First-principles data

GGA-PBEsol run on Zn2GeSiN4 (space group Pc) finished: unit cell dimension a = 5.110 Å, lattice parameter b = 5.342 Å, lattice parameter c = 8.121 Å
GGA-PBE run on Ga3AlN4 (space group Pm), Sn substituting for Ga (site 3 of 3), 16.7% Sn finished: unit cell dimension a = 5.337 Å, lattice parameter b = 3.245 Å, lattice parameter c = 5.627 Å, mean dopant-site bond length (CN = 4) = 2.133 Å, volume change per atom = 6.144 %
GGA-PBE run on YScInN₃ (space group #107) finished: unit cell dimension a = 3.337 Å, lattice parameter c = 14.14 Å, ρ_calc = 6.132 g/cm3, ⟨dNN⟩ = 2.272 Å, shortest nearest-neighbor distance = 2.227 Å
GGA-PBE run on Ga4N2PAs (space group P3m1) finished: unit cell dimension a = 3.597 Å, lattice parameter c = 11.92 Å
rev-vdW-DF2 run on Pt₅S₃Se₇ (space group #156) finished: unit cell dimension a = 3.720 Å, lattice parameter c = 24.82 Å
GGA-PBEsol run on PtSeTe (space group #156), substitutional antimony on the tellurium site, x_Sb = 16.7% finished: unit cell dimension a = 3.909 Å, lattice parameter c = 4.935 Å, mean dopant-site bond length (CN = 3) = 2.653 Å, volume change per atom = -0.303 %
PBE+D3(BJ) run on TiSnS3Se (space group P3m1), N substituting for S (site 1 of 3), under +1.6% of biaxial strain in the (0001) plane, 1 in 12 finished: unit cell dimension a = 3.615 Å, lattice parameter c = 11.10 Å, mean dopant-site bond length (CN = 3) = 2.167 Å, volume change per atom = -2.907 %
GGA-PBEsol run on In₂SeS₂ (space group #9), substitutional chlorine on the selenium site, x_Cl = 25% finished: unit cell dimension a = 12.26 Å, lattice parameter b = 6.981 Å, lattice parameter c = 7.521 Å, mean dopant-site bond length (CN = 3) = 2.853 Å, volume change per atom = 1.707 %